Simulation summary

When ScInAl2N4 [R-3m] is calculated with DFT-PBEsol, the Θ_D (elastic) is 787.8 K.
We ran DFT-PBEsol on PdBaH2 [R-3m, rhombohedral] and found that its Θ_D (elastic) is 148.4 K.
We ran DFT-PBEsol on NiLaCa2 [P4mm, tetragonal] and found that its Θ_D (elastic) is 198.2 K.
We ran DFT (r2SCAN) on Al7Ru [Cmmm, orthorhombic] and found that its Θ_D (elastic) is 460.5 K.